First-principles data

Compound; System; Method; Remark; Stable charge state in the p-type limit (E_F at the top of the 4H-SiC valence band) [e]; Lowest-formation-energy charge state at the 4H-SiC conduction band minimum [e]
a C vacancy near the interface of SiO2 on the polar faces of 4H-SiC; 3.8 Å into the 4H-SiC from interface 1, the Si face, (0001), of 4H-SiC against SiO2; r2SCAN; "one site in one model; shallow levels aren't counted"; 2; -2